DFT results

crystal	space group	case	method	result
GaO	P21/m	-	r2SCAN meta-GGA	V/N 12.1 Å^3/atom
intermetallic Na2TlBi	Fm-3m, No. 225	-	DFT (PBE)	density 6.59 g/cc; energy above the convex hull of competing phases -15 meV/atom; cohesive energy (E_coh) 1.98 eV/atom; N(E_F) 0.02 per eV per atom
manganese niobium sulfide MnNb2S4	Pc, No. 7	-	r²SCAN+rVV10	magnetic moment 0.00 μ_B/atom
ZrTi2N3I3	Pmm2, No. 25	no spin	r²SCAN+rVV10	density 5.11 g/cc; cohesive energy (E_coh) 5.30 eV/atom
sodium calcium bismuth oxide NaCaBiO3	P31, No. 144	-	HSE06 hybrid DFT	calculated electronic band gap 3.37 eV
LiBePO4	Pna21	-	r2SCAN meta-GGA	E_form -2.67 eV/atom
NaGdF4 (sodium gadolinium tetrafluoride)	I41/a, No. 88	-	DFT (PBE)	max. atomic moment 6.83 μ_B; saturation magnetization 0.94 T; energetic preference for ferromagnetism over the lowest-lying alternative ordering 0.0 meV per magnetic atom
sodium silver iodide Na2AgI4	P-1, No. 2	-	r2SCAN meta-GGA	E_form -0.93 eV/atom